Simulation summary

According to r²SCAN, an O atom (bonded to 4 In at 2.08 to 2.31 Å) in amorphous phase of In-Ga-Zn-O with 4:1:1 cation stoichiometry (defect-free quenched configuration #2) (remark: such values missed their lab check; a learned potential made the glass) has a NQCC C_Q for ¹⁷O of -1.76 MHz and an electric field gradient asymmetry parameter of 0.52. At the rev-vdW-DF2//r²SCAN+rVV10 level, the etch step CH3F(g) → CH3 (on 1 O) + F (on 2 Zn) (CH3F breaking its C-F bond) on adsorbate-free wurtzite-type ZnO(10-10) (periodic slab with a lateral area of 1.34 nm²) (remark: not checked against measurements) shows an adsorption energy ΔE_ads of the unreacted species (more negative = more strongly bound) of -0.47 eV and an energy of reaction (infinitely separated reactants to product) of -1.37 eV. At the ωB97M-V/SMD//B3LYP-D4 level, Ge-H hydrolysis of GeH(GeH3)F-H by H2O (Ge cluster model, aqueous) (associative mechanism, in pure water, 3 extra water molecules treated explicitly) (remark: this method missed its lab check; ωB97M-V's barriers for Ge and SiGe are far above those from measured etch rates) shows a maximum Gibbs energy rise from the reactants or any minimum to a later transition state at 25 °C of 142.3 kJ mol⁻¹ and a log₁₀(k_TST/s⁻¹) per bond (pure H₂O, 25 °C) of -12.1. At the B2GP-PLYP-D3(BJ)//ωB97X-D3(BJ) level, the gas-phase dissociative electron attachment e⁻ + SeMe(NCO) → Se(NCO)⁻ + CH3 (remark: not checked against measurements) shows a 0 K thermochemical threshold energy of -0.03 eV. According to HSE, iron-doped Hf0.5Zr0.5O2 in the polar Pca2_1 phase, Fe on 6.25% of cation sites with compensating V_O on 1.56% of O sites (σ = 0, Hf15Zr15Fe2O63 SQS (one configuration), monodomain, direction 1 = longest axis, direction 3 = +P defined from the fluorite structure) (remark: not checked against measurements) has an elastic stiffness constant C11 of 307 GPa, an elastic stiffness constant C22 of 386 GPa, an elastic stiffness constant C33 of 390 GPa, an elastic stiffness constant C23 of 122 GPa, an elastic stiffness constant C13 of 82 GPa and an elastic stiffness constant C12 of 113 GPa. At the r²SCAN+rVV10 level, a Cl atom (bonded to Ta; Cl-Ta 2.31 Å; one of 4 alike) of intact adsorbed TaCl5 on a-SiO2 (4.1 Si-CH3/nm²) (adsorbate coverage of 0.69 per nm²) (remark: one small patch, and a learned potential made the glass) shows a height relative to the topmost heavy atom of the surface before adsorption of 0.5 Å. At the r²SCAN level, the 24 Ga atoms in amorphous Ga-Zn oxide (Ga:Zn = 1:2) (defect-free, quenched sample 2) (remark: not checked against measurements; a learned potential made the glass) shows an initial-state σ(ΔEB) of Ga 1s across atoms of 0.32 eV, a most negative deviation of the initial-state gallium 1s binding energy from its mean of -0.63 eV and a largest positive deviation of the initial-state Ga 1s core-electron binding energy (CEBE) from its mean over the atoms of 0.58 eV. According to rev-vdW-DF2, the Nb(CO)* → Nb* + CO* step on silicon-terminated NbSi2(10-12) (remark: this method puts whole depositions too far uphill; the surface itself rearranges) has a ΔE_rxn (species adsorbed separately) of 0.51 eV. At the r²SCAN level, an O atom (bonded to 3 In and 1 Zn; 2.85 Å from the defect) at an O vacancy holding one H (charge +1; as H on metal; the missing O was bonded to 2 In and 1 Zn; nearest metals In at 1.9 Å, In at 2.2 Å, Zn at 3.0 Å, Ga at 3.2 Å and In at 3.7 Å) in amorphous phase of In-Ga-Zn-O with 3:1:1 cation stoichiometry (remark: not checked against measurements; a learned potential made the glass; includes a lasting rearrangement of the glass; without the cell's charged background, about 0.2 eV higher per unit of positive charge; with the core hole its sign may differ) shows an O 1s XPS binding energy shift (initial-state approximation) referenced to the mean of all O sites in the defect-free film of -0.16 eV and a defect-induced initial-state shift in the O 1s binding energy of the same atom of 0.04 eV. At the optB88-vdW//r²SCAN+rVV10 level, the reaction [C5H13O2Si]* + Ru(EtCp)2 → EtCp* + [C5H13O2Si]Ru(EtCp)* (Ru(EtCp)2 = bis(ethylcyclopentadienyl)ruthenium) at a full inhibitor layer of trimethoxy(propyl)silane (bound by Si(nPr)(OMe)3 → SiC5H13O2* + CH2O* + ½ H2; 2.0 per nm²) on clean (110) surface of molybdenum (lateral cell area: 1.54 nm²) (remark: not checked against measurements; from a constrained structure, not a true saddle) shows an energy of the transition state with respect to the separated reactants of 3.27 eV and a transition-state energy relative to the adsorbed state of 4.24 eV. According to r²SCAN+rVV10//rev-vdW-DF2, TiCl2 (R3m) (remark: not checked against measurements) has a harmonic ΔG of formation from Ti(s) + Cl2(g) at 200 °C and 1 bar Cl2 of -1.565 eV atom⁻¹, a harmonic ΔG of formation from Ti(s) + Cl2(g) at 300 °C and 1 bar Cl2 of -1.505 eV atom⁻¹ and a harmonic ΔG of formation from Ti(s) + Cl2(g) at 400 °C and 1 bar Cl2 of -1.445 eV atom⁻¹. According to r²SCAN with a full core hole, an O atom (neighbours Zn at 1.98 Å (which has 4 O), Zn at 2.03 Å (4 O), In at 2.18 Å (6 O), In at 2.23 Å (6 O)) in amorphous phase of In-Ga-Zn-O with 2:1:2 cation stoichiometry (quenched sample no. 2, free of defects, convolved with a 1 eV broadening function, energies calibrated on the observed peak of ZnO) (remark: not checked against measurements; a learned potential made the glass) has an O K-edge absorption cross section at the 1st of 2 peaks of 1.02 Mb and a σ_peak (O K-edge, 2nd of 2 peaks) of 0.97 Mb. According to PBEsol ΔSCF on r²SCAN+rVV10 geometries, a Cl atom (in Cl2Si; bonded to Si) of reacted SiH2Cl2 (split into Cl2Si (on Ir) and 2 × H (on Ir)) on pristine iridium (111) substrate (adsorbate coverage of 0.98 per nm²) (remark: its lab check passed, but had no case like this; other products may be lower) has a Cl 2p3/2 BE (vs. EF, one-point calibration to experiment) of 199.05 eV. According to r²SCAN+rVV10, the band of the Si-H stretch of SiH bonded to three Si (2 modes per cell) at the reacting site before the step Si-H* + MoO2Cl2 → Si-MoO2Cl* + HCl on Si(100)-(2×1):H with one H bonded to each Si of every dimer (lateral cell size 1.2 nm²) has a bond length averaged over the stretching bonds of 1.493 Å and a bond-projected interatomic force constant in Cartesian coordinates of 16.1 eV/Å². At the r²SCAN+rVV10//rev-vdW-DF2 level, the reaction SiBr2Cl* → SiBrCl* + Br* on Si-terminated ZrSi2(021) (axes c < a < b) (remark: not checked against measurements) shows a ΔE_rxn (species adsorbed separately) of -0.87 eV. According to r²SCAN, F on O's site in amorphous InGaZnO4 (cooled at 3 K/ps) (at an O site originally bonded to Ga at 1.90 Å, Zn at 1.92 Å, Zn at 2.01 Å, In at 2.30 Å, Fermi level at the conduction band minimum, against ½F2 and ½O2) (remark: a learned potential made the glass; not checked against measurements; one site in one model; a lower form of another sort isn't counted) has a defect formation energy, q = -1 of 1.88 eV.